SiO2(0001) (α-quartz, 9.7 geminal silanols/nm²), C atom (in C11H25HfN3; bonded to H, 2 C and Hf; one of 5 alike) of reacted HfCp(NMe2)3 (turned into C11H25HfN3 (with H2 from the slab, on O)), at a coverage of 0.70/nm² by r²SCAN ΔSCF on r²SCAN+rVV10 geometries (remark: not checked against measurements; other products may be lower) → core-level C 1s binding-energy shift (relative to C bonded to H, 2 C and Hf in gaseous HfCp(NMe2)3) 1.03 eV, initial-state part of the C 1s shift (relative to C bonded to H, 2 C and Hf in gaseous HfCp(NMe2)3) 1.65 eV, final-state (screening) part of the C 1s shift (relative to C bonded to H, 2 C and Hf in gaseous HfCp(NMe2)3) -0.62 eV
α-Al2O3 (0001) (hydroxylated, bridging OH: 15.3 nm⁻²), C atom (in C5H5Ru; bonded to H, 2 C and Ru; one of 5 alike) of the adsorbed product of the step O-H* + RuCp2 → O-Ru(C5H5)* + CpH, at a coverage of 0.73/nm² by HSE06 ΔSCF on r²SCAN+rVV10 geometries (remark: not checked against measurements; the product may have lower forms) → core-level C 1s binding-energy shift (relative to C bonded to H, 2 C and Ru in gaseous RuCp2) -1.37 eV
clean Ir(111), C atom (bonded to 2 F and C, and to Ir of the surface; one of 2 alike) of intact adsorbed hexafluorobutadiene, at a coverage of 0.98/nm² by RPBE ΔSCF on r²SCAN+rVV10 geometries (remark: not checked against measurements) → core-level C 1s binding-energy shift (relative to C bonded to 2 F and C in gaseous C4F6, after adding the adsorbate-free surface's work function) -3.19 eV
Cl–Si(100)(2×1) with one Si–Cl bond per dimer atom, C atom (in CH3; bonded to 3 H, and to Si of the surface) of reacted InMe3 (split into C2H6ClIn (with Cl from the slab, with no bond to the surface) and CH3 (on Si)), at a coverage of 0.85/nm² by HSE06 ΔSCF on r²SCAN+rVV10 geometries (remark: not checked against measurements; other products may be lower) → core-level C 1s binding-energy shift (relative to C bonded to 3 H and In in gaseous InMe3) 0.09 eV
clean Ru(0001), C atom (in CH3; bonded to 3 H, and to 3 Ru of the surface) of reacted SiMe3(OEt) (split into C4H11OSi (on Ru) and CH3 (on Ru)), at a coverage of 0.99/nm² by RPBE ΔSCF on r²SCAN+rVV10 geometries (remark: not checked against measurements; other products may be lower) → core-level C 1s binding-energy shift (relative to C bonded to 3 H and Si in gaseous SiMe3(OEt), after adding the adsorbate-free surface's work function) -0.68 eV
hydroxylated m-HfO2(-111) slab with 2.3 singly coordinated and 2.3 bridge-bonded OH groups per nm² of surface, C atom (bonded to 3 H and C) of intact adsorbed Si(nPr)(OMe)3, at a coverage of 0.76/nm² by PBEsol ΔSCF on r²SCAN+rVV10 geometries (remark: not checked against measurements) → core-level C 1s binding-energy shift (relative to C bonded to 3 H and C in gaseous Si(nPr)(OMe)3) -0.66 eV
Mo(110) slab with a p(2×1) array of O adatoms in threefold-coordinated hollows (½ monolayer), C atom (in C4H10Al; bonded to 2 H, C and Al; one of 2 alike) of reacted AlEt3 (split into C4H10Al (on O) and C2H5 (on Mo)), at a coverage of 0.89/nm² by r²SCAN ΔSCF on r²SCAN+rVV10 geometries (remark: not checked against measurements; other products may be lower) → core-level C 1s binding-energy shift (relative to C bonded to 2 H, C and Al in gaseous AlEt3, after adding the adsorbate-free surface's work function) -1.11 eV, initial-state part of the C 1s shift (relative to C bonded to 2 H, C and Al in gaseous AlEt3, after adding the adsorbate-free surface's work function) 0.69 eV, final-state (screening) part of the C 1s shift (relative to C bonded to 2 H, C and Al in gaseous AlEt3, after adding the adsorbate-free surface's work function) -1.80 eV